Computed values

| crystal | space group | case | theory | result |
|---|---|---|---|---|
| Ta$_2$W$_2$MoRu$_5$ | No. 10 | Co substituting for Ru (Co$_\text{Ru}$) (next to 2 Mo, 5 Ru, 2 Ta and 4 W), 1 in 15 | PBEsol | density of electronic states g(E) within roughly 0.4 eV on either side of the Fermi level 0.642 states/eV per atom |
| BaPtAuBiSb(100) | No. 11 | 9.8 Å film | r2SCAN+SOC | calculated bandgap energy 0.00 eV |
| fergusonite YNbO4 | C2/c | In substituting for Nb, 1 in 4 | optPBE-vdW | substitution energy 8.68 eV |
| Sr2ZnO2I2 | I4/mmm | - | HISS+SOC | calculated bandgap energy 3.77 eV |